Computed values

barium yttrium fluoride BaY2F8 in C2/m, no. 12 by G0W0@r²SCAN → computed G0W0 band gap 11.57 eV
ordered Cs0.5Rb0.5Se in P-62m, no. 189 by G0W0@r²SCAN → computed G0W0 band gap 3.30 eV
As2 Ge1 K2 in Ibam, no. 72 by G0W0@r²SCAN → computed G0W0 band gap 1.91 eV
rubidium indium tungsten oxide RbInW2O8 in C2/c, no. 15 by G0W0@r²SCAN → computed G0W0 band gap 5.18 eV
Cs3Na2GeAs3 in C2/m by G0W0@r²SCAN → computed G0W0 band gap 1.73 eV
Cs2 Na1 Se1 Si1 in P-42m, no. 111 by G0W0@r²SCAN → computed G0W0 band gap 2.51 eV
As2 Cs1 Ir1 Se6 in C2/m, no. 12, against: InP by G0W0@r²SCAN → computed G0W0 band gap 1.11 eV
Na2Ba3O4 in P-3m1 by G0W0@r²SCAN → computed G0W0 band gap 4.69 eV